{"formula": "Y2O2(CO3)", "sg": "Ama2, orthorhombic", "xc": "r2SCAN + SOC", "VB spin splitting [meV]": 1, "conduction band spin-splitting energy [meV]": 0.00}
{"formula": "Cr2FeIrN", "sg": "Pmm2", "xc": "r2SCAN", "logarithmic volume derivative of the magnetic moment": 1.27, "B [GPa]": 190}
{"formula": "MnAu8In2", "sg": "Immm, orthorhombic", "xc": "r2SCAN", "heat of formation [eV atom⁻¹]": -0.18}
{"formula": "CoNi2Be3", "sg": "Cmmm", "xc": "r2SCAN", "real part of the relative permittivity at 633 nm": -2.3, "imaginary part of the relative permittivity at 633 nm": 21}
{"formula": "ZrPt9Zn2", "sg": "P4/mmm, tetragonal", "xc": "r2SCAN", "volume-normalized absorption cross section of a small nanosphere in water (400–700 nm) [μm²/μm³]": 9.5, "volume-normalized absorption cross section of a small nanosphere in water (700–1350 nm) [μm²/μm³]": 4.8}
{"formula": "GaPO2S2", "sg": "C2, monoclinic", "xc": "r2SCAN", "pressure coefficient of the band gap dE_g/dP [meV/GPa]": 14.8, "theoretical band-gap deformation potential dE_g/d ln V [eV]": -0.44, "theoretical direct-gap volume deformation potential a_V [eV]": -0.70, "B [GPa]": 29.9}
{"formula": "Ti4Co5Ga", "sg": "P4/mmm, tetragonal", "xc": "r2SCAN", "EFG tensor eigenvalue V_zz for Ga [×10²¹ V/m²]": -5.06, "EFG asymmetry parameter η at the Ga site": 0.00, "unsigned quadrupole coupling constant (QCC) of Ga [MHz]": 20.9, "highest zero-field quadrupole resonance frequency of the Ga nuclei [MHz]": 10.5}
{"formula": "Ca7NbSi2N9", "sg": "P2_1/m, monoclinic", "xc": "r2SCAN + SOC", "VB spin splitting [meV]": 0.00, "valence-band spin-splitting coefficient α [eV Å]": 0.00, "conduction band spin-splitting energy [meV]": 0.00, "SOC-induced spin-splitting parameter α (conduction band) [eV Å]": 0.00}
{"formula": "Na2Co(PO4)F", "sg": "Pbcn, orthorhombic", "xc": "r2SCAN+U", "electron effective mass m_e* along the a direction [m0]": 34}
{"formula": "C32H22F10N2O6", "sg": "P-1", "xc": "r2SCAN+rVV10", "shortest H–O distance [Å]": 0.99, "shortest H–N distance [Å]": 1.03, "shortest C–H distance [Å]": 1.08, "shortest C–O distance [Å]": 1.22, "shortest C–F distance [Å]": 1.32, "shortest C–C bond length [Å]": 1.38}
{"formula": "Y2CoGa", "sg": "P21/m", "xc": "r2SCAN", "shortest Co–Ga distance [Å]": 2.50, "shortest Y–Co distance [Å]": 2.81}
{"formula": "NaTi8O13", "sg": "P1, triclinic", "xc": "r2SCAN+U", "pressure coefficient of the band gap dE_g/dP [meV/GPa]": -28.8, "theoretical band-gap deformation potential dE_g/d ln V [eV]": 4.12, "theoretical direct-gap volume deformation potential a_V [eV]": 4.06, "logarithmic volume derivative of the magnetic moment": 0.84, "B [GPa]": 143}
{"formula": "Pd2S3", "sg": "Cmcm, orthorhombic", "xc": "r2SCAN+rVV10", "mean Bader effective charge Q_B of Pd [e]": 0.34, "mean Bader effective charge Q_B of S [e]": -0.23}
{"formula": "EuCoAs2", "sg": "Cmcm, orthorhombic", "xc": "r2SCAN", "Eu 5d PDOS at E_F (states/eV/Eu atom)": 0.26, "Eu 4f PDOS at E_F (states/eV/Eu atom)": 0.78, "Co 3d PDOS at E_F (states/eV/Co atom)": 0.92, "As 4s PDOS at E_F (states/eV/As atom)": 0.043, "As 4p PDOS at E_F (states/eV/As atom)": 0.27}
{"formula": "La3GaSi", "sg": "P2_1/m, monoclinic", "xc": "r2SCAN", "bulk modulus B_0 [GPa]": 36}
{"formula": "Ru2NbIn", "sg": "P4/mmm, tetragonal", "xc": "r2SCAN", "Ru 4d PDOS per atom integrated over occupied states": 7.4, "centre of gravity of the occupied Ru 4d states with respect to the Fermi energy [eV]": -3.01, "Nb 4d PDOS per atom integrated over occupied states": 3.9, "centre of gravity of the occupied Nb 4d states with respect to the Fermi energy [eV]": -3.77, "In 5s PDOS per atom integrated over occupied states": 1.0, "centre of gravity of the occupied In 5s states with respect to the Fermi energy [eV]": -7.23}
{"formula": "YCuZnAl", "sg": "F-43m, cubic", "xc": "r2SCAN", "mean atomic volume [Å^3/atom]": 17.2}
{"formula": "Y2Rh3Zn", "sg": "R-3m, rhombohedral", "xc": "r2SCAN", "shortest Rh–Zn distance [Å]": 2.55, "shortest Y–Rh distance [Å]": 2.91}
{"formula": "Ca2NbMoO6", "sg": "P2_1/c, monoclinic", "xc": "r2SCAN+U", "electron effective mass m_e* along the b direction [m0]": 0.58, "electron effective mass m_e* along the a direction [m0]": 0.90, "m_e* (⊥ ab) [m0]": 16}
{"formula": "Pt(NO3)2", "sg": "P2_1/c, monoclinic", "xc": "r2SCAN+rVV10", "m_e* at 25° from the (100) plane normal [m0]": 1.4, "electron effective mass m_e* along the b direction [m0]": 2.8, "electron effective mass along [10−1] [m0]": 3.1}
{"formula": "V3Fe5B2", "sg": "P4/mbm, tetragonal", "xc": "r2SCAN", "theoretical electronic band gap [eV]": 0.00}
{"formula": "Ba2CaAs2", "sg": "P21/c", "xc": "r2SCAN+rVV10 shifted to the HSE06 gap", "refractive index at 589 nm approximately along c*": 3.14, "refractive index n at 6° from [100] (λ = 589 nm)": 3.29, "real part of the refractive index for E ∥ b at 589 nm": 3.29}
{"formula": "Ba2Sr6Mg", "sg": "Immm, orthorhombic", "xc": "r2SCAN", "shortest Sr–Mg distance [Å]": 3.76, "shortest Ba–Ba bond length [Å]": 4.35}
{"formula": "Rb3PdO2", "sg": "Pnnm, orthorhombic", "xc": "r2SCAN+rVV10 shifted to the HSE06 gap", "theoretical E_onset − E_g [eV]": 0.08, "direct absorption edge (α = 10 μm⁻¹) [eV]": 1.91, "direct optical absorption coefficient α at λ = 589 nm [per μm]": 0.00, "ideal PCE at 0.5 μm absorber thickness (direct transitions only) [%]": 9.1}